Calculated properties

* pyrargyrite Ag3SbS3 [R3c]: r²SCAN+SOC (remark: The undoped crystal's own electrons and holes change the coefficient by 10 μV/K or more up to 10¹⁸ per cm³ at 900 K, and the second set's often at heavier doping and lower temperature too. Those values hang on the gap, and on giving electrons and holes the same relaxation time. r2SCAN usually makes a gap too narrow. HSE06 gives these bands a gap of 1.44 eV) thermoelectric power of the undoped crystal parallel to the a axis at 600 K 138 uV/K, thermoelectric power of the undoped crystal parallel to the a axis at 900 K 152 uV/K, Sc (undoped, 600 K) -396 uV/K, Sc (undoped, 900 K) -310 uV/K
* Ba2YCu5S6 [C2/m]: r²SCAN (remark: without LO-TO splitting) highest Γ-point phonon frequency 380 cm^-1